First-principles data

## YZn2Al3 intermetallic [C2/m]
DFT-r2SCAN results
nearest neighbours (Zn–Zn): 2.48 Å
nearest neighbours (Zn–Al): 2.56 Å
nearest neighbours (Al–Al): 2.70 Å
nearest neighbours (Y–Al): 3.02 Å

## Mg5Pd [P4/mmm]
DFT-r2SCAN results
nearest neighbours (Mg–Pd): 2.73 Å
nearest neighbours (Mg–Mg): 2.96 Å

## Zn4(C2O4)(PO4)2·2H2O [P21/c]
r²SCAN+rVV10 results
nearest neighbours (H–O): 0.98 Å
nearest neighbours (C–O): 1.25 Å
nearest neighbours (P–O): 1.54 Å
nearest neighbours (Zn–O): 1.94 Å

## C14H16N2O2 [P21]
r²SCAN+rVV10 results
nearest neighbours (C–H): 1.08 Å
nearest neighbours (C–O): 1.21 Å
nearest neighbours (C–N): 1.30 Å
nearest neighbours (C–C): 1.39 Å

## Pt9Zn2Ga intermetallic [P4/mmm]
DFT-r2SCAN results
nearest neighbours (Pt–Zn): 2.75 Å
nearest neighbours (Pt–Ga): 2.76 Å
nearest neighbours (Pt–Pt): 2.76 Å

## C14H14S2 [P21]
r²SCAN+rVV10 results
nearest neighbours (C–H): 1.08 Å
nearest neighbours (C–C): 1.39 Å
nearest neighbours (C–S): 1.78 Å

## BaCu2(TeO3)2Cl2 [P21]
DFT-r2SCAN results
nearest neighbours (Te–O): 1.88 Å
nearest neighbours (Cu–O): 1.93 Å
nearest neighbours (Cu–Cl): 2.33 Å
nearest neighbours (Ba–O): 2.58 Å

## LiTlBi2O6 [R3]
DFT-r2SCAN results
nearest neighbours (Li–O): 2.09 Å
nearest neighbours (Bi–O): 2.11 Å
nearest neighbours (Tl–O): 2.19 Å

## Sc4SbN3 [P63/mmc]
DFT-r2SCAN results
nearest neighbours (Sc–N): 2.18 Å
nearest neighbours (Sc–Sb): 3.01 Å

## lithium silver oxide LiAgO [I4/mmm]
DFT-r2SCAN results
nearest neighbours (Li–O): 1.92 Å
nearest neighbours (Ag–O): 2.09 Å

## C18H22N4O6 [P-1]
r²SCAN+rVV10 results
nearest neighbours (H–N): 1.02 Å
nearest neighbours (H–O): 1.03 Å
nearest neighbours (C–H): 1.08 Å
nearest neighbours (C–O): 1.22 Å
nearest neighbours (C–N): 1.33 Å
nearest neighbours (C–C): 1.39 Å

## La2CuInS5 [Cmc21]
DFT-r2SCAN results
nearest neighbours (Cu–S): 2.28 Å
nearest neighbours (In–S): 2.57 Å
nearest neighbours (La–S): 2.88 Å

## UFeGeN [P4/nmm]
DFT-r2SCAN results
nearest neighbours (U–N): 2.25 Å
nearest neighbours (Fe–Ge): 2.45 Å

## rubidium cerium zinc selenide RbCeZnSe3 [Cmcm]
r²SCAN+rVV10 results
nearest neighbours (Zn–Se): 2.43 Å
nearest neighbours (Ce–Se): 2.96 Å
nearest neighbours (Rb–Se): 3.45 Å

## yttrium palladium platinum silicide YPdPtSi2 [P4/nmm]
DFT-r2SCAN results
nearest neighbours (Pt–Si): 2.39 Å
nearest neighbours (Pd–Si): 2.47 Å
nearest neighbours (Y–Si): 3.17 Å

## ordered CuSe0.5S1.5 [Pm]
DFT-r2SCAN results
nearest neighbours (S–S): 2.03 Å
nearest neighbours (Se–S): 2.18 Å
nearest neighbours (Cu–S): 2.39 Å